DFT results

amorphous InGaZnO4, O atom (neighbours Zn at 1.96 Å (which has 5 O), In at 2.12 Å (4 O), In at 2.16 Å (5 O), In at 2.36 Å (7 O); 3.14 Å from the defect) at an O vacancy holding one H (charge 0; as H on metal; the missing O was bonded to 2 In and 1 Zn; nearest metals In at 2.0 Å, In at 2.0 Å, Zn at 2.2 Å, Ga at 2.9 Å and Ga at 3.0 Å) / LAK on r²SCAN geometries (remark: not checked against measurements; a learned potential made the glass; it may ionize in a larger cell; this form is never the stable one in HSE06) / ¹⁷O Fermi contact term -79.0 MHz / ¹⁷O hyperfine principal value (smallest in magnitude) -67.0 MHz / ¹⁷O hyperfine principal value (intermediate in magnitude) -67.0 MHz / ¹⁷O hyperfine principal value (largest in magnitude) -103 MHz